Simulation summary

At the rev-vdW-DF2 level, Sn(NMe2)4 adsorbed on bare Ru(0001) (coverage 0.99 per nm², intact) (remark: the same calculation in r2SCAN+rVV10 missed its lab check; partly dissociated, with a bond stretched by over 18%; at best metastable, as a reacted form is lower in r2SCAN+rVV10) shows a binding energy to the surface (negative if bound) of -3.92 eV.
At the transition-state theory on rev-vdW-DF2//r2SCAN+rVV10 level, the reaction O-H* + MoOF4 → O-MoOF3* + HF on model SiOCH: methylated a-SiO2, 2.8 Si-CH3 nm⁻², 1.4 OH nm⁻² (1.45 nm² periodic slab, gas held at 10 Pa) (remark: this method missed its lab check on sticking probabilities; one patch of a glass that a learned potential made; the slab may have a lower form) shows an activation energy for reaction out of the adsorbed state from the Arrhenius equation at 250 °C of 0.68 eV, a log10 of the rate constant from the adsorbed state in s⁻¹ at 250 °C of 5.9, a log10(k_−1/s⁻¹) for the reverse step at 250 °C of 8.4 and a log10 of the reaction probability at 250 °C of -5.4.
At the DFT (r2SCAN) level, V-doped polar orthorhombic (Pca2_1) ZrO2 with V on 12.5% of the cation sites and compensating vacancies on 3.12% of the cation sites (σ = 0, one Zr27V4O64 SQS supercell, coherent polarization reversal with polar/spacer layer exchange) (remark: the same calculation in r2SCAN+rVV10 missed its lab check; real films switch at far lower fields) shows an ideal coercive field from the steepest point of the switching energy profile, forward of 8.7 MV/cm and an Ec,int from the path's maximum slope, backward direction of 4.9 MV/cm.
According to r2SCAN+rVV10, the reaction SiMe3(NMe2) → SiC4H12N* + CH3* (SiMe3(NMe2) = (dimethylamino)trimethylsilane) on bare amorphous Al2O3 (1.11 nm² cell) (remark: this method missed its lab check on barriers; one patch of a glass that a learned potential made) has an activation barrier relative to the adsorbed state of 0.97 eV and an ETS − E(separated reactants) of -0.98 eV.
At the r2SCAN+rVV10 level, Y-W co-doped m-Hf0.5Zr0.5O2 (P21/c), 12.5 cat% Y and 6.25 cat% W (fully relaxed Hf13Zr13Y4W2O64 supercell, one special quasi-random structure) shows a Z*(Y), mean of 3.99 e, a Z*(Hf), mean of 5.23 e, a Z*(Zr), mean of 5.26 e, a Z*(W), mean of 6.72 e and a Z*(O), mean of -2.59 e.
According to a collision-limit estimate on r2SCAN-D4//PBE0-D3(BJ), the gas-phase reaction InF3(PH3) → InF3 + PH3 (remark: not checked against measurements) has a log10 of an upper bound on the high-pressure rate constant in s⁻¹ at 200 °C of 7.3, a log10 of an upper bound on the high-pressure rate constant in s⁻¹ at 300 °C of 8.9 and a log10 of an upper bound on the high-pressure rate constant in s⁻¹ at 400 °C of 10.1.
According to DD-RSH-CAM + a hydrogenic model with r2SCAN's band mass, Sb on Cd's site in zinc-blende CdS (space group F-43m) has a (0/+1) level relative to the valence band maximum of 2.65 eV and a (0/+1) level's depth below the conduction band minimum of 0.03 eV.
According to ωB97M-V//ωB97X-D3(BJ), gaseous Fe(OH)⁺ (cation of: hydroxoiron) has a ground state multiplicity M of 5.
According to CCSD(T)//ωB97X-D3(BJ), the gas-phase ion-pair process e⁻ + ReO3(OH) → ReO3⁺ + OH⁻ + e⁻ (remark: not checked against measurements; some of this molecule's thresholds have a large triples correction) has a 0 K thermochemical limit for the reaction of 13.17 eV.
According to HSE06 (partly with r2SCAN force constants) + T-matrix and Boltzmann transport, a Ge atom occupying a B lattice site (GeB) in cubic boron arsenide (space group F-43m, #216) (1E20 defects/cc, defect charge +1, free-carrier scattering off) (remark: the same calculation in r2SCAN missed its lab check on dopants that give free carriers; from a small supercell, whose images affect the defect strongly) has an average inverse relaxation time for phonon-defect scattering at 1.5 THz of 0.23 ns⁻¹, an average inverse relaxation time for phonon-defect scattering at 2 THz of 0.90 ns⁻¹, an average inverse relaxation time for phonon-defect scattering at 3 THz of 13 ns⁻¹, an average inverse relaxation time for phonon-defect scattering at 4 THz of 130 ns⁻¹, an average inverse relaxation time for phonon-defect scattering at 6 THz of 51 ns⁻¹ and an average inverse relaxation time for phonon-defect scattering at 8 THz of 21 ns⁻¹.
According to DFT (r2SCAN), filled beta-Mn-type Mo3Re2C (r2SCAN-optimized geometry) has an areal ballistic conductance for transport normal to the (001) plane of 0.405 ×10¹⁵ S/m², an areal ballistic conductance for transport normal to the (110) plane of 0.380 ×10¹⁵ S/m² and an areal ballistic conductance for transport normal to the (111) plane of 0.384 ×10¹⁵ S/m².
At the r2SCAN with a full core hole level, an O atom (of a hydroxyl; neighbours Zn at 2.05 Å (which has 5 O), In at 2.21 Å (5 O), In at 2.37 Å (6 O); H at 0.981 Å; 0.98 Å from the defect) at interstitial H (charge +1; as a hydroxyl; nearest metals In at 2.6 Å, In at 2.6 Å, Zn at 2.8 Å, In at 2.8 Å and Zn at 3.0 Å) in a-InGaZnO4 (low density, 4.75 g/cc) (1 eV broadening, energies calibrated against the measured ZnO peak) (remark: such values missed their lab check; a learned potential made the glass) shows a leading-edge position of the O K-edge XAS at σ_abs = 0.25 Mb of 533.20 eV, an E_centroid (O K-edge XAS, 528–548 eV) of 539.18 eV, an energy position of peak 1 of 3 in the O K-edge X-ray absorption near-edge structure of 536.4 eV, an E_peak (O K-edge XAS, 2nd of 3 peaks) of 538.1 eV and an O K-edge absorption peak energy (3rd of 3 peaks) of 546.2 eV.
According to HSE06 on r2SCAN+rVV10 geometries, antipolar orthorhombic (Pbca) ZrO2 with Al on 3.12% of the cation sites, Sc on 3.12% of the cation sites and compensating vacancies on 1.56% of the O sites (stress-free, one quasi-random Zr30AlScO63 cell) (remark: not checked against measurements) has an offset of the highest occupied level from that of the polar Pca2_1 phase, aligned at the anions of -0.12 eV and a conduction band minimum relative to that of the polar Pca21 phase (aligned at the anions) of 0.10 eV.
At the rev-vdW-DF2//r2SCAN+rVV10 level, MoO2Cl2 adsorbed on a full inhibitor layer of (dimethylamino)trimethylsilane (bound by SiMe3(NMe2) + H* → SiC3H9* + C2H7N; 3.4 per nm²) on (OH + H)/Si(100)-(2×1) (1 OH and 1 H per dimer, all OH on the same side of the row) (1.18 nm² supercell) (remark: not checked against measurements) shows a molecular ΔE_ads (negative for binding) of -0.29 eV.
According to DFT (r2SCAN), a Ge dangling bond, two Ge and one Si backbonds, near the SiO2/Si0.25Ge0.75(001) interface with relaxed Si0.25Ge0.75 (0.5 Å into the Si0.25Ge0.75 from interface 2, total charge 0, reaction: Ge-H → bare Ge + H in a nearby bond) (remark: one path at one site in one model; the same calculation in HSE06 missed its lab check) has an activation barrier in the forward direction of 2.34 eV.
According to LC-ωPBE-D3(BJ)/SMD//B3LYP-D4, the aqueous cleavage of the Si-O bond of SiF3-OSi(CH3)3 (a cluster model of a silylated oxide or low-k film) by F⁻ (3 further explicit waters, etchant at 1 mol/L, associative path) (remark: this method missed its lab check) has a product-complex free energy at 25 °C, referenced to the free reactants of -1.2 kJ/mol.